HSE06 on r2SCAN geometries gives InAlP₂:S (space group P-4m2) with S substituting 3.12% of P, [S_P] = 6.8×10²⁰ cm⁻³ (ordered alloy, periodic dopants in charge state q = 0, undoped lattice parameters from r2SCAN, w/o SOC) (remark: this method missed its lab check) a calculated change in Eg on adding as many electrons to the undoped host in jellium of -0.042 eV.
r2SCAN gives missing O atom with 2 F atoms added, near the boundary of amorphous HfO₂ on amorphous InGaZnO₄ (at a depth of 2.0 Å in amorphous InGaZnO₄ from interface 2) (remark: one site in one model; a nearby site is lower; a lower state of another sort isn't counted; a lower structure may be missing; the defect moves or rebonds away from this site; not checked against measurements) a passivation energy with respect to molecular F₂ for EF at midgap of amorphous InGaZnO₄ (exothermic < 0) of -5.25 eV and an energy change on passivating with 2 HF and liberating H₂ (negative if exothermic), EF at mid-gap of amorphous InGaZnO₄ of 0.38 eV.